Formula  Case  Method  Remark  Result
amorphous SiO<sub>2</sub> with 4.1 OH/nm²  band of the bend of OH bonded to Si (mixed with the Si-O stretch of OH bonded to Si; motion of the slab's own bonds; the higher in wavenumber of 2 such; one mode per cell) at the reacting site before the step O-H* + Si(nPr)Cl3 → O-Si(nPr)Cl2* + HCl, cell covering 1.5 square nanometres  PBEsol  not checked against measurements; one small patch, and a learned potential made the glass; less sure, as it couples to atoms that were held  infrared intensity I<sub>⊥</sub> (per cell, field perpendicular to the surface plane) 76 km/mol
strained Si(001)-2x1:Cl (−1.5% in-plane, negative for compression)  reaction Ge (second layer) + Si (top layer) → Ge (top layer) + Si (second layer) (direct exchange between the top two layers; the two bonded atoms swap places directly, with no adatom or vacancy to help), cell cross-section 2.29 nm² parallel to the surface  HSE06-D3(BJ)//r2SCAN+rVV10  not checked against measurements  reaction energy 0.33 eV
clean W(100)  one impact of a neutral 8 eV He atom, incidence: normal, impact parameters: 1.18 Å (first-layer W) and 1.37 Å (W, 1.5 Å deep), slab temperature: 0 K, depth origin: topmost host atom, positive downward  r2SCAN molecular dynamics  one trajectory, not a mean  projectile kinetic energy at 23.8 fs 2.29 eV; projectile kinetic energy at 25.9 fs 1.19 eV; projectile kinetic energy at 37.1 fs 3.54 eV; projectile kinetic energy at 45.8 fs 6.01 eV; projectile kinetic energy at 53.2 fs 6.78 eV; projectile kinetic energy at 60.3 fs 6.88 eV
CHOH on EtCp-precovered Ru(0001) (1.3 EtCp/nm²)  1.59 nm² of surface per periodic cell  r2SCAN+rVV10//rev-vdW-DF2  the same calculation in rev-vdW-DF2 missed its lab check on clean surfaces; an adsorbed state may be short-lived; the clean surface's cell may differ in width  ΔΔE_ads vs. clean surface (positive = weaker binding) 0.15 eV